Compound  Case  Method  Remark  Result
non-crystalline In–Ga–Zn oxide with [In]:[Ga]:[Zn] = 1:3:6  O atom (neighbours Ga at 1.79 Å (which has 4 O), Zn at 1.96 Å (3 O), In at 2.14 Å (5 O); 2.43 Å from the defect) at interstitial H (charge -1; as H on metal; nearest metals Zn at 1.7 Å, In at 1.8 Å, In at 2.7 Å, Zn at 3.3 Å and In at 3.4 Å)  HSE06 ΔSCF on r2SCAN geometries  not checked against measurements; a learned potential made the glass; usually not the lowest form at this charge; without the cell's charged background, about 0.2 eV higher per unit of positive charge  O 1s chemical shift in binding energy, referenced to the average of all O sites in the defect-free film -0.29 eV
isolated Mn⁰–W⁰ atom pair  putative electronic ground state  scalar-relativistic r2SCAN  -  HOMO energy at 0.7 Å -3.67 eV; HOMO energy at 0.8 Å -3.45 eV; HOMO energy at 0.9 Å -3.39 eV; HOMO energy at 1 Å -3.40 eV; HOMO energy at 1.1 Å -3.37 eV; HOMO energy at 1.2 Å -3.28 eV
alpha-Si3N4  point defect C_i  r2SCAN with HSE06 band edges  a lower state may be missing; a charge may not be stable; an unsure finite-size correction; the carriers may be the host's own; the host's gap may be too narrow  E(4+/2+) - E_VBM 0.01 eV; E_CBM - E(4+/2+) 6.12 eV
amorphous HfO2 with 6.7 OH per nm²  reaction [C4H12NSi]* + Ru(tmm)(CO)3 → [C4H12NSi]Ru(tmm)(CO)2* + CO (Ru(tmm)(CO)3 = tricarbonyl(trimethylenemethane)ruthenium) at a full inhibitor layer of bis(dimethylamino)dimethylsilane (bound by SiMe2(NMe2)2 + H* → SiC4H12N* + C2H7N; 1.7 per nm²), less one molecule per cell,, 1.19 nm² cell  rev-vdW-DF2//r2SCAN+rVV10  not checked against measurements; one patch of a glass that a learned potential made  reaction energy from the separated reactants to the adsorbed products 0.73 eV; reaction energy between isolated reactants and isolated products 1.16 eV
Ruddlesden-Popper Sr2TiO4 with 2 Ca for Sr in 4 formula units  lowest arrangement found, stress-free, space group Cm, the ideal Ruddlesden-Popper cell's axes a ≤ b  PBEsol on r2SCAN+rVV10 geometries  not checked against measurements; its symmetry isn't settled  average Born effective charge of Ti along the a axis 6.98 e; bb component of the Born effective charge tensor averaged over Ti sites 7.00 e; average dynamical effective charge of titanium in the c direction 5.18 e; average Born effective charge of O along the a axis -2.92 e; bb component of the Born effective charge tensor averaged over O sites -2.93 e; average dynamical effective charge of oxygen in the c direction -2.65 e
Hf0.5Zr0.5O2 (orthorhombic, (100) orientation) on Al2O3 (amorphous)  Al atom (bonded to 4 O at 1.76 to 1.83 Å; 3.3 Å from the defect's centre; 3.8 Å into the amorphous Al2O3 from the interface) at interstitial H (charge +1; 1.5 Å into the amorphous Al2O3 from the interface) in a stack  r2SCAN ΔSCF on HSE06 geometries  atoms' shifts narrowly missed their lab check; one small model of the interface; the alloy is an ordered stand-in; the frozen core made Al's shifts 12% off in test molecules  ΔBE(Al 2p) vs. the interior mean of defect-free amorphous Al2O3 0.18 eV
elementary step HCO* → CH* + O* on O-covered Ir(111) with 7.8 preadsorbed O atoms per nm²  in-plane cell area 1.03 nm²  r2SCAN+rVV10//rev-vdW-DF2  not checked against measurements  ΔE of reaction with adsorbates at infinite separation 0.78 eV
amorphous Si2N2O surface with 1.7 NH2/nm², 3.4 OH/nm² and 3.4 NH/nm²  etch step (*NH)2(*O)SiF + HF(g) + H2O(g) → (*NH)(*O)SiF2 + *NH2 + H2O(g) (HF breaking the Si-N back bond, with H2O as the proton's relay), cleaving the 1.71 Å bond of the Si initially bound to F, O, N and N at 1.59, 1.64, 1.69 and 1.71 Å, respectively, 1.18 nm² slab cell  transition-state theory on rev-vdW-DF2//r2SCAN+rVV10  r2SCAN+rVV10 missed its lab check on barriers; its edge-sharing tetrahedra may be unusually reactive; one patch of a glass that a learned potential made; one site of one small amorphous model; the surface is metastable, as it has a lower form  log base 10 of the per-second reaction rate constant of the adsorbed species at 25 °C -0.6; log base 10 of the per-second reaction rate constant of the adsorbed species at 250 °C 4.5; log base 10 of the per-second reaction rate constant of the adsorbed species at 600 °C 7.1